First-principles data

compound  system  method  remark  result
amorphous SiO2 of low density  reaction Si-O + H2 → Si-H + H-O of one molecule with one Si-O bond, at one 1.64 Å bond picked for a low product, with the attacked Si bonded to 4 O, and the leaving O to 2 Si at an angle of 134° to the bond, at the transition state  r²SCAN+rVV10  the glass is a bond-switching model  net atomic charge on the attacked Si (Bader) 3.22 e; net Bader charge on the departing O -1.52 e; Bader charge on the attacking H atom of the molecule -0.54 e; Bader charge q(H) of the transferred atom 0.49 e
Si32P4O74 model of phosphosilicate glass with one phosphorus atom per eight silicon atoms  reaction Si-O + CH3OH → Si-OCH3 + H-O of one molecule with one Si-O bond, at one 1.62 Å bond picked as typical, with the attacked Si bonded to 4 O, and the leaving O to 2 Si at an angle of 131° to the bond, with the molecule beside it, before it reacts  r²SCAN+rVV10  the glass is a bond-switching model  net atomic charge on the attacked Si (Bader) 3.26 e; net Bader charge on the departing O -1.62 e; AIM charge on the oxygen atom from the reactant molecule -1.23 e; Bader charge q(H) of the transferred atom 0.66 e
silicon-rich a-SiN:H ([H] = 13 at.%, cell composition Si52N56H16)  reaction Si-Si + H2 → Si-H + H-Si of one molecule with one Si-Si bond, at one 2.37 Å bond picked for a low product, with the attacked Si bonded to 3 N and 1 Si, and the leaving Si to 3 N and 1 Si at angles of 98°, 98° and 117° to the bond, in the product  r²SCAN+rVV10  the glass is a bond-switching model  net atomic charge on the attacked Si (Bader) 2.97 e; net Bader charge on the departing Si 2.94 e; Bader charge on the attacking H atom of the molecule -0.71 e; Bader charge q(H) of the transferred atom -0.66 e
a-La2Si2O7  reaction Si-O + H2 → Si-H + H-O of one molecule with one Si-O bond, at one 1.64 Å bond picked for a low product, with the attacked Si bonded to 4 O, and the leaving O to 1 Si and 2 La at angles of 96° and 108° to the bond, before the molecule comes  r²SCAN+rVV10  a learned potential made the glass  net atomic charge on the attacked Si (Bader) 3.20 e; net Bader charge on the departing O -1.52 e
amorphous HfSiO4  reaction Si-O + CH3OH → Si-OCH3 + H-O of one molecule with one Si-O bond, at one 1.62 Å bond picked for a low transition state, with the attacked Si bonded to 4 O, and the leaving O to 1 Si and 2 Hf at angles of 93° and 171° to the bond, in the product  r²SCAN+rVV10  a learned potential made the glass; other bonds change too; the attacked bond doesn't fully break  net atomic charge on the attacked Si (Bader) 3.24 e; net Bader charge on the departing O -1.46 e; AIM charge on the oxygen atom from the reactant molecule -1.28 e; Bader charge q(H) of the transferred atom 0.67 e
amorphous SiOCN network in which 11% of the atoms are hydrogen (simulation cell Si40O40N18C10H14)  reaction Si-O + H2S → Si-SH + H-O of one molecule with one Si-O bond, at one 1.66 Å bond picked as typical, with the attacked Si bonded to 2 O, 1 N and 1 C, and the leaving O to 2 Si at an angle of 120° to the bond, before the molecule comes  r²SCAN+rVV10  the glass is a bond-switching model  net atomic charge on the attacked Si (Bader) 3.07 e; net Bader charge on the departing O -1.63 e
Si36F8O68 model of FSG (SiOF) containing 7 atom % F  reaction Si-O + HBr → Si-Br + H-O of one molecule with one Si-O bond, at one 1.62 Å bond picked as typical, with the attacked Si bonded to 4 O, and the leaving O to 2 Si at an angle of 142° to the bond, before the molecule comes  r²SCAN+rVV10  the glass is a bond-switching model  net atomic charge on the attacked Si (Bader) 3.28 e; net Bader charge on the departing O -1.63 e
amorphous Si30B8O72 (borosilicate glass, 4 B : 15 Si)  reaction Si-O + HCl → Si-Cl + H-O of one molecule with one Si-O bond, at one 1.62 Å bond picked for a low transition state, with the attacked Si bonded to 4 O, and the leaving O to 1 B and 1 Si at an angle of 136° to the bond, before the molecule comes  r²SCAN+rVV10  the glass is a bond-switching model  net atomic charge on the attacked Si (Bader) 3.26 e; net Bader charge on the departing O -1.63 e
amorphous silicon oxycarbide with 9% C and no H (modelled as Si42C10O64)  reaction Si-C + H2S → Si-SH + H-C of one molecule with one Si-C bond, at one 1.94 Å bond picked for a low transition state, with the attacked Si bonded to 3 O and 1 C, and the leaving C to 4 Si at angles of 106°, 110° and 114° to the bond, in the product  r²SCAN+rVV10  the glass is a bond-switching model  net atomic charge on the attacked Si (Bader) 3.10 e; net Bader charge on the departing C -2.17 e; AIM charge on the sulfur atom from the reactant molecule -0.68 e; Bader charge q(H) of the transferred atom 0.06 e
SiO2 glass with six Si atoms per OH group (represented by Si36O75H6)  reaction Si-O + CH3OH → Si-OCH3 + H-O of one molecule with one Si-O bond, at one 1.61 Å bond picked for a low product, with the attacked Si bonded to 4 O, and the leaving O to 2 Si at an angle of 141° to the bond, with the molecule beside it, before it reacts  r²SCAN+rVV10  the glass is a bond-switching model  net atomic charge on the attacked Si (Bader) 3.27 e; net Bader charge on the departing O -1.62 e; AIM charge on the oxygen atom from the reactant molecule -1.30 e; Bader charge q(H) of the transferred atom 0.68 e
amorphous SiO_x network with stoichiometry x = 1.5 (represented by Si44O66)  reaction Si-Si + H2 → Si-H + H-Si of one molecule with one Si-Si bond, at one 2.36 Å bond picked for a low transition state, with the attacked Si bonded to 2 O and 2 Si, and the leaving Si to 2 O and 2 Si at angles of 97°, 115° and 117° to the bond, in the product  r²SCAN+rVV10  the glass is a bond-switching model  net atomic charge on the attacked Si (Bader) 2.12 e; net Bader charge on the departing Si 2.13 e; Bader charge on the attacking H atom of the molecule -0.69 e; Bader charge q(H) of the transferred atom -0.68 e
a-Zn2SiO4  reaction Si-O + CH3OH → Si-OCH3 + H-O of one molecule with one Si-O bond, at one 1.62 Å bond picked as typical, with the attacked Si bonded to 4 O, and the leaving O to 1 Si and 2 Zn at angles of 120° and 141° to the bond, with the molecule beside it, before it reacts  r²SCAN+rVV10  a learned potential made the glass; other bonds change too  net atomic charge on the attacked Si (Bader) 3.23 e; net Bader charge on the departing O -1.50 e; AIM charge on the oxygen atom from the reactant molecule -1.25 e; Bader charge q(H) of the transferred atom 0.67 e
a-SiC:H with 42 at.% H (modeled as Si40C44H60)  reaction Si-CH3 + HBr → Si-Br + CH4 of one molecule with one Si-CH3 bond, at one 1.89 Å bond picked as typical, with the attacked Si bonded to 4 C, and the leaving C to 3 H and 1 Si at angles of 111°, 111° and 112° to the bond, at the transition state  r²SCAN+rVV10  the glass is a bond-switching model  net atomic charge on the attacked Si (Bader) 2.68 e; net Bader charge on the departing C -0.68 e; AIM charge on the bromine atom from the reactant molecule -0.59 e; Bader charge q(H) of the transferred atom 0.26 e
amorphous Si2N2O  reaction Si-O + H2S → Si-SH + H-O of one molecule with one Si-O bond, at one 1.61 Å bond picked as typical, with the attacked Si bonded to 1 O and 3 N, and the leaving O to 2 Si at an angle of 163° to the bond, with the molecule beside it, before it reacts  r²SCAN+rVV10  a learned potential made the glass; other bonds change too  net atomic charge on the attacked Si (Bader) 3.11 e; net Bader charge on the departing O -1.64 e; AIM charge on the sulfur atom from the reactant molecule -0.09 e; Bader charge q(H) of the transferred atom 0.01 e
Si32C16O48H32 supercell representing OSG (SiCOH) with one CH2 bridge per three oxygen bridges  reaction Si-C + H2S → Si-SH + H-C of one molecule with one Si-C bond, at one 1.9 Å bond picked for a low product, with the attacked Si bonded to 1 O and 3 C, and the leaving C to 2 H and 2 Si at angles of 108°, 109° and 117° to the bond, at the transition state  r²SCAN+rVV10  the glass is a bond-switching model  net atomic charge on the attacked Si (Bader) 2.79 e; net Bader charge on the departing C -1.26 e; AIM charge on the sulfur atom from the reactant molecule -0.29 e; Bader charge q(H) of the transferred atom 0.26 e